Computed values

formula	space group	method	result
LaNi2Pd3	P6/mmm	r²SCAN	μ0M 0.15 T; spin polarization at EF -59 %
Am2O7Ta2	Fd-3m	r²SCAN	μ0M 1.09 T; spin polarization at EF 99 %
BaSr3Ag	Pm-3m	r²SCAN	μ0M 0.001 T; spin polarization at EF -10 %
GaIn2Y6	P-62m	r²SCAN	μ0M 0.19 T; spin polarization at EF 55 %
AmCrF6Li	P21/c	r²SCAN+U	μ0M 0.99 T
Np2Rb2Se5	Cmce	r²SCAN+rVV10	μ0M 0.27 T; spin polarization at EF 100 %
CeI6Sc	P-31m	r²SCAN+rVV10	μ0M 0.034 T
AgCl6Li2V	R3	r²SCAN+U	μ0M 0.11 T
Sc5Ni2Ag	I4/mcm	r²SCAN	μ0M 0.042 T; spin polarization at EF 4 %
AuHf2Zn	P4/mmm	r²SCAN	μ0M 0.19 T; spin polarization at EF 8 %
Ca2Rb3S6U	C2/m	r²SCAN+rVV10	μ0M 0.035 T
AgCu2F8Ru	P-1	r²SCAN	μ0M 0.22 T
EuI4Pb	C2/m	r²SCAN+rVV10	μ0M 0.32 T
CuIrZr4	P4/mmm	r²SCAN	μ0M 0.006 T; spin polarization at EF 4 %
Sc3PuS4	R-3m	r²SCAN	μ0M 0.44 T; spin polarization at EF 37 %
AlCCrMn	P-3m1	r²SCAN	μ0M 0.69 T; spin polarization at EF -32 %